Computed values

| Crystal | Case | Functional | Remark | Ga 1s BE shift (initial state only) vs. mean Ga BE of the defect-free film [eV] | Initial-state Ga 1s core-level binding energy shift relative to the same atom in the defect-free structure [eV] |
|---|---|---|---|---|---|
| amorphous Ga-Zn oxide (Ga:Zn = 5:1) | Ga atom (bonded to 4 O; 3.64 Å from the defect) at interstitial H (charge -1; as H on metal; nearest metals Ga at 1.6 Å, Zn at 2.0 Å, Ga at 3.1 Å, Zn at 3.1 Å and Zn at 3.2 Å) | DFT (r2SCAN) | not checked against measurements; a learned potential made the glass; usually not the lowest form at this charge; includes a lasting rearrangement of the glass; without the cell's charged background, about 0.2 eV higher per unit of positive charge; with the core hole its sign may differ | 0.31 | 0.05 |
| amorphous multicomponent oxide with In, Ga and Zn cations in a mole ratio of 3:1:2 | Ga atom (bonded to 4 O; 3.14 Å from the defect) at an O vacancy with one H 2.8 Å away (charge -1; as H on metal; the missing O was bonded to 2 In, 1 Ga and 1 Zn; the metals nearest to the vacant site are In at 1.5 Å, In at 2.1 Å, Zn at 2.2 Å, Ga at 2.2 Å and Ga at 3.4 Å) | DFT (r2SCAN) | not checked against measurements; a learned potential made the glass; metals trap two of the electrons, and in HSE06 such forms are almost never as stable as charge +1; without the cell's charged background, about 0.2 eV higher per unit of positive charge; with the core hole its sign may differ | -0.25 | 0.09 |
| a-Ga-Zn-O (cation ratio Ga:Zn = 1:1) | Ga atom (bonded to 4 O; 3.53 Å from the defect) at an O vacancy holding one H (charge +1; as H on metal; the missing O was bonded to 2 Ga and 1 Zn; nearest metals Ga at 1.8 Å, Zn at 2.0 Å, Ga at 3.1 Å, Ga at 3.5 Å and Zn at 3.6 Å) | DFT (r2SCAN) | not checked against measurements; a learned potential made the glass; without the cell's charged background, about 0.2 eV higher per unit of positive charge; with the core hole its sign may differ | -0.07 | 0.08 |
| amorphous In-Ga oxide (In:Ga = 1:5) | Ga atom (bonded to 5 O; 3.70 Å from the defect) at an O vacancy (charge 0; the missing O was bonded to 1 In and 2 Ga; nearest metals Ga at 1.6 Å, Ga at 2.1 Å, In at 2.2 Å, Ga at 3.0 Å and Ga at 3.3 Å) | DFT (r2SCAN) | not checked against measurements; a learned potential made the glass; with the core hole its sign may differ | 0.42 | 0.18 |
| a-In-Ga-O (cation ratio In:Ga = 1:2) | Ga atom (bonded to 4 O; 3.61 Å from the defect) at an O vacancy (charge 0; the missing O was bonded to 2 In and 1 Ga; nearest metals In at 1.6 Å, Ga at 1.8 Å, In at 2.7 Å, Ga at 3.0 Å and Ga at 3.3 Å) | DFT (r2SCAN) | not checked against measurements; a learned potential made the glass; with the core hole its sign may differ | -0.34 | 0.11 |
| amorphous multicomponent oxide with In, Ga and Zn cations in a mole ratio of 4:1:1 | Ga atom (bonded to 5 O; 3.62 Å from the defect) at an O vacancy holding one H (charge +1; as H on metal; the missing O was bonded to 3 In; nearest metals In at 2.1 Å, In at 2.3 Å, In at 2.5 Å, In at 3.1 Å and In at 3.2 Å) | DFT (r2SCAN) | not checked against measurements; a learned potential made the glass; without the cell's charged background, about 0.2 eV higher per unit of positive charge; with the core hole its sign may differ | -0.32 | -0.04 |
| amorphous In-Ga-Zn oxide (In:Ga:Zn = 5:1:3) | Ga atom (bonded to 4 O; 3.62 Å from the defect) at an O vacancy (charge +2; the missing O was bonded to 2 In and 2 Zn; nearest metals In at 2.3 Å, In at 2.5 Å, Zn at 2.5 Å, Zn at 2.7 Å and Zn at 2.8 Å) | DFT (r2SCAN) | not checked against measurements; a learned potential made the glass; includes a lasting rearrangement of the glass; without the cell's charged background, about 0.2 eV higher per unit of positive charge; with the core hole its sign may differ | -0.23 | -0.14 |
| amorphous InGaZnO4 of low density (5.24 g/cm³) | Ga atom (with a share of the trapped electrons; neighbours O at 1.86, 1.89 and 1.95 Å; nearest metal Ga at 2.58 Å; 1.44 Å from the defect) at an O vacancy with one H 2.1 Å away (charge -1; as H on metal; the missing O was bonded to 2 Ga and 1 Zn; the metals nearest to the vacant site are Ga at 1.4 Å, Ga at 1.4 Å, Zn at 1.9 Å, Ga at 3.8 Å and In at 3.8 Å) | DFT (r2SCAN) | not checked against measurements; a learned potential made the glass; metals trap two of the electrons, and in HSE06 such forms are almost never as stable as charge +1; without the cell's charged background, about 0.2 eV higher per unit of positive charge; with the core hole its sign may differ | 0.08 | -0.05 |